Calculated properties

r2SCAN+U run on CuZn4O5 (I-4) finished: formation energy = -1.46 eV/atom
r2SCAN run on Cu2HgSiTe4 (Pmn21) finished: volume = 27.9 Å³/atom